Calculated properties

According to HSE06, a nearest-neighbor H_i–Ge_Y pair in cubic yttrium sesquioxide (Ia-3) (charge -1, spin 1/2, on the Y site with 6 O at a mean 2.28 Å, about C1 symmetry, nucleus: O with 1 Ge at 1.93 Å and 3 Y at 2.24 to 2.41 Å, 1.93 Å from the atom with the most spin) (remark: this charge is never the stable one) has a ¹⁷O principal hyperfine coupling constant (smallest in magnitude) of 4.27 MHz, an intermediate-magnitude principal value of the ¹⁷O hyperfine tensor of 4.97 MHz, a principal component of A(¹⁷O) with the largest absolute value of -19.1 MHz and a core-polarization contribution to the ¹⁷O isotropic hyperfine coupling constant of 5.88 MHz.

At the PBEsol on HSE06 geometries level, a nearest-neighbor S_O–Nb_Hf pair in monoclinic hafnium(IV) oxide (charge -1, spin 1, on the O site with 3 Hf at a mean 2.08 Å, about C1 symmetry, nucleus: Nb with 6 O at 2.16 to 2.25 Å and 1 S at 2.34 Å, part of the defect and with the most spin) (remark: transition-metal guests' couplings missed their lab check; the orbital term is left out, and may be large) shows a dipolar ⁹³Nb hyperfine coupling T (A∥ = A_iso + 2T) of 23.5 MHz.

According to optB88-vdW//rev-vdW-DF2, the surface reaction SiH3N(CH3)2(a) → N(CH3)2(a) + SiH3(a) on Si-terminated TaSi2(10-12) with Ta preadsorbed at 17.7 atoms nm⁻² (supercell area of 1.53 nm²) (remark: the same calculation in rev-vdW-DF2 missed its lab check on clean surfaces' barriers; an adsorbed state may be short-lived; it may split as it lands; the layer has a lower arrangement that the search missed; further bonds break past the saddle) has a barrier height from the adsorbed reactant to the transition state of 0.25 eV.

At the DD-PBE0 on r2SCAN+rVV10 geometries level, Cd-substituted rocksalt MgO (8 Cd_Mg per 16-f.u. cell) (one special quasirandom structure, stress-free, space group P1) (remark: not checked against measurements) shows a calculated bandgap energy of 2.39 eV.

According to optB88-vdW//rev-vdW-DF2, NbCl5 adsorbed on silicon-terminated NbSi2(10-12) after deposition of 13.7 at./nm² of silicon (supercell area of 1.53 nm²) (remark: the same calculation in rev-vdW-DF2 missed its lab check on clean surfaces; a ligand has nearly left the adsorbed molecule; it may split as it lands; the layer has a lower arrangement that the search missed; the clean surface was searched harder than the layer) has a ΔΔE_ads vs. clean surface (positive = weaker binding) of 0.78 eV.

According to r2SCAN, an H atom (of a hydroxyl; nearest O at 0.970 and 2.38 Å; its O has Ga at 1.87 Å (which has 4 O), In at 2.37 Å (6 O)) at interstitial H (charge -1; as a hydroxyl; nearest metals Ga at 2.4 Å, In at 2.7 Å, Ga at 3.0 Å, Ga at 3.3 Å and Ga at 3.4 Å) in amorphous In-Ga-Zn oxide (In:Ga:Zn = 1:4:1) (remark: such values missed their lab check, which had only other elements; a learned potential made the glass; metals trap two of the electrons, and in HSE06 such forms are almost never as stable as charge +1; includes a lasting rearrangement of the glass) has a ²H QCC (C_Q) of 0.286 MHz and a η (EFG) of 0.07.

At the transition-state theory on r2SCAN+rVV10 level, the ligand transfer F* + AlH(CH3)2 → H* + AlF(CH3)2, which hands H to a top Hf atom (originally bonded to 6 F) on HfF4 in amorphous form (1.39 nm² supercell) (remark: this method missed its lab check on barriers; a lower path may exist; one site of one small amorphous model; the barrier may be largely the molecule's release from another site; the products lie above the transition state) shows a log10 of the rate constant (s⁻¹) from the adsorbed state at 150 °C of -0.7, a log10 of the rate constant (s⁻¹) from the adsorbed state at 250 °C of 1.8 and a log10 of the rate constant (s⁻¹) from the adsorbed state at 350 °C of 3.5.

According to HSE06, interstitial O in amorphous In-Zn-O with an In/Zn atomic ratio of 2/1 (at a site where it rests at charge 0 as a peroxide ion, with O bonded to In at 2.26 Å, In at 2.31 Å, In at 2.34 Å, and O bonded to In at 2.22 Å, In at 2.33 Å, Zn at 2.47 Å) (remark: a learned potential made the glass; not checked against measurements, and a related check on crystals missed; a single hole may be bound too weakly; one site in one model; includes a lasting rearrangement of the glass) has an effective electron–electron correlation energy U of -0.72 eV.

According to r2SCAN+rVV10//rev-vdW-DF2, H loss from SiH2Cl2* to give SiHCl2* and H* on the Si-terminated (110) facet of Mo3Si already carrying 8.9 Si adatoms per nm² (supercell area of 1.35 nm²) (remark: the same calculation in rev-vdW-DF2 missed its lab check on clean surfaces' barriers) has a barrier height from the adsorbed reactant to the transition state of 0.30 eV, an Ea,rev (from separately adsorbed products) of 1.42 eV and an ETS relative to the gas-phase reactant of -0.14 eV.

At the HSE06 level, N_O near the SiO2/Al0.25Ga0.75N polar-face interfaces (interface 1, a-SiO2 on the metal face of Al0.25Ga0.75N(0001), 2.2 Å into the SiO2, site coordinated by 2 Si) (remark: one site in one model; this method missed its lab check) shows an isotropic HFCC (14N) of the atom with the largest spin population, charge state 0 of 28.1 MHz.

According to HSE06-D3(BJ), the band of the Si-N stretch of NH2 bonded to Si (mixed with the motion of the slab's own bonds; one mode per cell) at the reacting site after the step N-H* + SiMe3(NMe2) → N-SiMe3* + HNMe2 on β-phase Si3N4 (10-10) surface with areal densities of 4.5 NH2/nm² and 4.5 NH/nm² (1.3 nm² surface cell) (remark: not checked against measurements; the product may have lower forms) has an out-of-plane IR intensity per cell of 7.1 km/mol.

At the LDA level, calcium-doped Hf0.5Zr0.5O2 in the polar Pca2_1 phase, Ca on 6.25% of cation sites with compensating V_O on 3.12% of O sites (polar-phase (001) in-plane lattice, ε∥ = 0%, this phase in its lowest-energy epitaxial orientation, single quasirandom Hf15Zr15Ca2O62 supercell) (remark: not checked against measurements) shows a ΔE relative to the polar Pca2_1 film of 0.0 meV per formula unit.

According to HSE06, Pd on Zn's site in wurtzite ZnO (P63mc) (charge +2, spin 1, about C3v symmetry, nucleus: O with 1 Pd at 2.00 Å and 3 Zn at 2.01 to 2.06 Å, 2.0 Å from the atom with the most spin, mean of 3 alike) has a ¹⁷O isotropic hyperfine coupling constant of -25.3 MHz, an electron–nuclear dipolar coupling constant T for ¹⁷O (A∥ = A_iso + 2T) of -17.0 MHz, an oxygen-17 quadrupole coupling constant (QCC) of -6.02 MHz, a quadrupole asymmetry parameter of 0.64, a net spin within the atom's Voronoi cell of 0.319 electrons and a l = 0 projected spin population in the atom's PAW sphere of 0.008 electrons.

According to DD-RSH-CAM, Ir on Si's site in zinc-blende GeSi (F-43m) (remark: unreliable, as a larger cell changes the relaxation energy greatly) has a reorganization energy for electron capture by the q = +1 defect of 0.17 eV and a ⟨ħω⟩ (e⁻ capture, initial q = +1) of 29 meV.

At the DD-PBE0 on HSE06 geometries level, a nearest-neighbor H_i–Y_Al pair in wurtzite aluminium nitride (P6_3mc) (charge 0, spin 1/2, about Cs symmetry, nucleus: Al with 4 N at 1.87 to 1.89 Å, 4.08 Å from the atom with the most spin) (remark: this charge is never the stable one) shows a ²⁷Al quadrupolar coupling constant of -1.81 MHz and a net spin within the atom's Voronoi cell of 0.006 electrons.

According to r2SCAN on HSE06 geometries, a nearest-neighbor B_C–Al_C pair in diamond (carbon) (charge +1, spin 1/2, about Cs symmetry, nucleus: C with 3 C at 1.50 Å and 1 Al at 1.84 Å, with the most spin) (remark: probably depends on the cell's size) has a net spin within the atom's Voronoi cell of 0.174 electrons.